Q: What does RPBE//r2SCAN+rVV10 give for the reaction Si3H8(g) → SiH(SiH3)2* + H* (dissociative adsorption) at the two atoms of the upper terrace's last dimer (bare Si and bare Si) on otherwise H-covered Si(001)-(2×1) with SB steps (rebonded) (4.73 nm² cell) (remark: not checked against measurements)?
A: The reactant adsorption energy (negative if bound) is 0.34 eV and the reaction energy relative to the separated reactants is -1.68 eV.

Task: estimate the HSE06-D3(BJ)//r2SCAN+rVV10 result for the etch step (*O)2SiF2 + FNO(g) → (*O)SiF3 + *ONO (FNO breaking the Si-O back bond) on α-quartz SiO₂(0001) with a geminal silanol density of 9.7 nm⁻² (1.44 nm² cell) (remark: not checked against measurements).
Answer: E_ads of the reactant (negative if bound) -0.32 eV, reaction energy from separated reactants to product 0.58 eV and ΔE_r for the best of the sites examined (separated reactants to product) 0.49 eV